Ti$_{2}$HfCr$_{3}$N$_{6}$ [P3m1]
functional: r2SCAN
density of electronic states g(E) within roughly 0.4 eV on either side of the Fermi level: 0.277 states/eV per atom
spin polarisation near the Fermi level: -7.27 %
maximum site-projected spin moment: 2.537 μ_B

MgCoCuO4 [Imma], neutral O vacancy (3-fold site), 28-atom cell, from the pure elements
functional: r2SCAN+rVV10
remark: doubtful: it includes the strain energy of another functional's geometry
E$_{form}$: 3.80 eV

W$_{5}$VN$_{6}$ [P-6m2], neutral W monovacancy ($\mathrm{v_{W}}$) (site 2 of 3), supercell size: 48 atoms
functional: r2SCAN
average outward displacement of the defect's nearest neighbors: 0.005 Å
maximum host-atom displacement: 0.197 Å

stannite SnZnCu$_{2}$S$_{4}$, Ag replacing Zn (AgZn), on 1 of 4 sublattice sites
functional: HSE06
remark: doubtful: it includes the strain energy of another functional's geometry
substitutional energy: 2.19 eV

Cu$_{2}$CaSrP$_{2}$ [P-3m1], (11-20) surface, 6.0 Å slab
functional: PET-MAD-S 1.6 (machine-learned potential)
surface energy: 1.19 J/m^2

Zn$_{5}$Co$_{6}$Hf, film with its surfaces parallel to the (010) planes, approximately 12 Å thick, {110} in cubic notation, with mercury replacing the outermost zinc
functional: N12
density of electronic states g(E) within roughly 0.2 eV on either side of the Fermi level: 0.975 states/eV per atom
spin polarisation near the Fermi level: -49.88 %
maximum site-projected spin moment: 1.005 μ_B

Ga$_{3}$B$_{2}$P$_{3}$Sb$_{2}$ [R3m], (11-20) surface, 3.8 Å slab
functional: PBEsol
surface energy: 0.44 J/m^2

CuPd$_{2}$Zr [I4/mmm], (100) surface, 7.9 Å slab
functional: HSE06
density of electronic states g(E) within roughly 0.2 eV on either side of the Fermi level: 0.714 states/eV per atom

Cd$_{2}$Zn$_{4}$Ba$_{5}$ [Amm2]
functional: r2SCAN
density of electronic states g(E) within roughly 0.4 eV on either side of the Fermi level: 0.821 states/eV per atom
ΔH$_{mix}$ relative to Ba$_{5}$Zn$_{6}$ (P-6m2) and Ba$_{5}$Cd$_{6}$ (P-6m2): -4.446 meV atom⁻¹

Ga$_{2}$Pd$_{8}$Ge [Immm]
functional: PBEsol
V/N: 14.7 Å3/atom

antiperovskite SnCo$_{3}$C
functional: r2SCAN
density of electronic states g(E) within roughly 0.4 eV on either side of the Fermi level: 0.458 states/eV per atom
spin polarisation near the Fermi level: -32.93 %
maximum site-projected spin moment: 1.002 μ_B

Pb$_{4}$GeTe$_{5}$ [R-3m], (11-20) surface, 4.5 Å slab
functional: r2SCAN
surface energy: 0.20 J/m^2

AuPd$_{3}$YB [P-31m], neutral Pd-on-Y antisite (PdY) (18-fold site), 36-atom supercell, elemental reference states
functional: r2SCAN+SOC
remark: doubtful: it includes the strain energy of another functional's geometry
E$_{form}$: 2.46 eV

Ir2Rh7 [P-31m], Pt substituting for Ir, 1 in 6
functional: r2SCAN
density of electronic states g(E) within roughly 0.4 eV on either side of the Fermi level: 1.258 states/eV per atom

Mo$_{3}$NbS$_{3}$Se$_{5}$ [Cm], neutral Se monovacancy (VSe) (site 5 of 5), 24-atom supercell, elemental reference states
functional: rVV10
E$_{form}$: 2.76 eV

ZnYMgCa [F-43m], (110) surface, 5.2 Å slab
functional: AM05
electron work function: 2.19 eV

CoRhRu [I4mm]
functional: PBEsol
cell parameter a: 2.620 Å
c: 10.82 Å
mass per unit volume: 11.76 g cm⁻³
average nearest-neighbour interatomic distance: 2.539 Å
shortest interatomic contact: 2.517 Å

ordered Cd$_{0.6}$Hg$_{0.4}$Se [Cm], P replacing Se (PSe) (site 3 of 5), on 1 of 15 sublattice sites
functional: SCAN+rVV10
remark: doubtful: it includes the strain energy of another functional's geometry
substitutional energy: 1.84 eV

Cu$_{2}$Ni$_{3}$Co, film with its surfaces parallel to the (0001) planes, roughly 12 Å in thickness, outermost Ni sites occupied by Pd
functional: HSE06
remark: doubtful: the run may have ended in a false, metastable or unconverged electronic or spin state
density of electronic states g(E) within roughly 0.2 eV on either side of the Fermi level: 0.260 states/eV per atom
spin polarisation near the Fermi level: -20.82 %
maximum site-projected spin moment: 2.405 μ_B

ordered Hf$_{0.8}$Ti$_{0.2}$N [I4/m], (110) surface, 19.9 Å slab
functional: HSE06
electron work function: 2.59 eV

YPdSn [P31m], Ni substituting for Pd (next to 6 Sn and 3 Y), 1 in 9
functional: r2SCAN
density of electronic states g(E) within roughly 0.4 eV on either side of the Fermi level: 0.373 states/eV per atom

ZrFe$_{2}$SrO$_{6}$ [Pmn2$_{1}$], (110) surface, 8.8 Å slab
functional: WC
remark: not the ground state
electron work function: 3.40 eV

SnGe$_{5}$Se$_{3}$S$_{3}$ [Cm]
functional: PBEsol
average distance from S to its 6 nearest neighbors: 2.735 Å

AlCrTaC [P6$_{3}$mc], (10-10) surface, 10.3 Å slab
functional: PBEsol
calculated E$_{gap}$: 0.00 eV

Fe$_{2}$P$_{2}$O$_{7}$ [P2$_{1}$/c], (010) surface, 9.8 Å slab
functional: GAM
E$_{vac}$ − E$_{CBM}$: 4.27 eV

PdK$_{5}$O$_{2}$Br [P4/mmm], neutral Br-on-Pd antisite (BrPd), supercell size: 36 atoms
functional: PBEsol
net magnetic moment of the simulation cell (spin only): 0.962 μ_B
maximum site-projected spin moment: 0.013 μ_B

Co4Pd2Ni [R3m], Ir substituting for Co (next to 9 Co and 3 Ni), 25% Ir
functional: PBEsol+DMFT
largest lasting magnetic moment of any d shell in the paramagnetic regime: 1.621 μ_B
max. d-shell μ$_{inst}$: 1.890 μ_B

Ga$_{5}$Cu [I4/mcm], neutral Ga monovacancy (VGa) (10-fold site), supercell size: 24 atoms
functional: LAK
remark: doubtful
density of electronic states g(E) within roughly 0.4 eV on either side of the Fermi level: 0.239 states/eV per atom

AlAuMgCa [C2/m], (100) surface, 10.3 Å slab
functional: HSE12s
remark: doubtful
density of electronic states g(E) within roughly 0.2 eV on either side of the Fermi level: 0.309 states/eV per atom

BiAu$_{2}$BaSb [P4/nmm]
functional: LDA
calculated E$_{gap}$: 0.00 eV

FeCN$_{2}$ [P6$_{3}$/mmc], (11-20) surface, 6.1 Å slab
functional: r2SCAN
remark: not the ground state; doubtful
ionisation energy: 4.28 eV

Y3Co [Pnma]
functional: MS1
remark: doubtful: it includes the strain energy of another functional's geometry
formation energy per atom: -0.08 eV per atom